First-principles data

Cl diffusion along the Σ13 (510)[001] STGB in bcc Mo; r2SCAN (remark: this method missed its lab check); solute segregation energy from the preferred site in bulk molybdenum (negative for binding): -2.56 eV